Computed values

ωB97M-V/SMD//B3LYP-D4 with 12 explicit outer waters run on aqueous complexation [Ce(C2O4)2(H2O)4]⁻ + C2O4²⁻ = [Ce(C2O4)3(H2O)2]³⁻ + 2 H2O, ligand, in any protonation state: oxalate (remark: this method missed its lab check; the method's mean absolute error on like measurements is 2.5 log units) finished: log10 of the binding constant at 25 °C = 4.0, standard Gibbs energy of reaction at 25 °C = -23.0 kJ/mol
ωB97X-D3(BJ) run on intermediate in the gas-phase reaction RhCl(PF3)2 + SiHCl3 → Rh(SiCl3)(PF3)2 + HCl, singlet state, reacting bonds present: old Rh–Cl and new Rh–Si only finished: entropy at 298 K and 1 bar relative to the separated reactants = -180.9 J/(mol K), Rh-H distance (additional bond between the two reactants) = 1.56 Å, Rh-H Mayer bond order (additional bond between the two reactants) = 0.75, total Hirshfeld charge on the first reactant's atoms = 0.13 e
RPBE//rev-vdW-DF2 run on Al(N(CH3)2)3 adsorbed on Al-terminated θ-CuAl2(001) precovered with 15.9 Al per nm², 1.83 nm² cell (remark: the same calculation in rev-vdW-DF2 missed its lab check on clean surfaces; an adsorbed state may be short-lived) finished: adsorption energy (negative if bound) = -1.02 eV, change in adsorption energy from the clean surface (positive if weaker) = 0.05 eV
r2SCAN+rVV10 on r2SCAN geometries run on Ni interstitial in a-MgAl2O4, charge +2, Fermi level at the gap centre, ⟨lowest-energy site⟩ averaged over the simulation cells (remark: not checked against measurements; a learned potential made the glass) finished: solution energy (against bulk Ni) = 1.86 eV, solution energy (against a free Ni atom) = -2.99 eV
PBEsol run on ZB GaN containing 37.5% zinc and 12.5% tungsten (cation basis), stress-free, Ga24Zn18W6N48 SQS supercell, one configuration (remark: not checked against measurements) finished: lattice constant a = 4.567 Å
ωB97M-V/SMD//B3LYP-D4 run on the aqueous cleavage of the Zr-O bond of Zr(OH)2F-OZr(OH)3 (a cluster model of ZrO2) by H3PO4, 3 further explicit waters, etchant at 1 mol/L, a path on which the metal first binds the new group (remark: this method missed its lab check; includes the metal's uptake of water; the metal may hold too few waters; forms with a further bridge, which can be much lower, were left out) finished: electronic energy of the reactant complex relative to the separated reactants = -173.9 kJ/mol, electronic energy of the first transition state relative to the separated reactants (Zr-O forms) = -173.5 kJ/mol, electronic energy of the first intermediate relative to the separated reactants (with the bond whole and a new group other than water on the metal) = -216.5 kJ/mol, electronic energy of the second transition state relative to the separated reactants (H transfer) = -196.3 kJ/mol, electronic energy of the second intermediate relative to the separated reactants (with the bond whole and a new group other than water on the metal) = -220.5 kJ/mol, electronic energy of the third transition state relative to the separated reactants (Zr-O breaks) = -170.1 kJ/mol
DD-PBE0 on HSE06 geometries run on orthorhombic HfO2 (space group No. 29), Zr(Hf)-V(O), charge +1, spin 1/2, on the O site with 3 Hf at a mean 2.10 Å, about C1 symmetry, nucleus: Hf with 6 O at 2.01 to 2.22 Å, 3.92 Å from the atom with the most spin (remark: the electron may be partly the host's own; the isotropic part lacks core polarization) finished: isotropic ¹⁷⁷Hf hyperfine coupling a = 50.0 MHz, axial ¹⁷⁷Hf hyperfine coupling b (A∥ = a + 2b) = 7.20 MHz
r2SCAN run on hexagonal ZrB2 (space group No. 191), oxygen interstitial migration (remark: not checked against measurements) finished: migration barrier for diffusion within the (001) plane (without zero-point energy) = 1.07 eV, migration barrier for diffusion within the (001) plane (with zero-point energy) = 1.04 eV